1. rhombohedral LaO2Rb (R-3m, #166): r2SCAN meta-GGA mass density 5.38 g/cm³, energy above the lowest-energy combination of other phases -102 meV atom⁻¹, cohesive energy 5.41 eV/atom
2. rhombohedral BiGaTe (R-3m, #166): r²SCAN+D4 V/N 33.8 Å³/atom
3. monoclinic CaI2 (C2/m, #12): r²SCAN+rVV10 magnetic moment per atom 0.00 μB per atom
4. orthorhombic Cd(HCO2)(OH) (Pmn21, #31), start: r²SCAN: G0W0@r²SCAN smallest vertical quasi-particle gap at the G₀W₀ level with an r²SCAN reference 5.90 eV, energy of the minimum direct gap above Eg in r²SCAN-based G₀W₀ 0.00 eV
5. orthorhombic HfRb2Se3 (Cmcm, #63): the Bethe-Salpeter equation (on r²SCAN's bands, from G0W0's gap) calculated excitation energy of the lowest bright exciton (using the G0W0 quasiparticle gap) 2.48 eV
6. hexagonal Au4BaCs (P6/mmm, #191), element: Au: a learned potential, harmonic, on a structure that the potential relaxed and DFT didn't MLIP-predicted lowest ω_opt(Γ) (< 0 if imaginary) 42 cm-1, ML-potential frequency of the top Gamma-point phonon excluding the LO shift 115 cm-1, lowest cell-doubling zone-boundary phonon frequency (MLIP, imaginary modes shown as negative) 19 cm-1, imaginary soft-mode frequency from an ML potential (most negative value, 0 if none) 0 cm-1, MLIP maximum phonon frequency 124 cm-1, first moment of the normalised phonon DOS from a machine-learned potential 72 cm-1
7. β-Ga2O3 (C2/m): r²SCAN+rVV10 magnetic moment per atom 0.00 μB per atom
8. triclinic F6HgKSn (P-1, #2): r2SCAN meta-GGA static dielectric constant ε0 8.5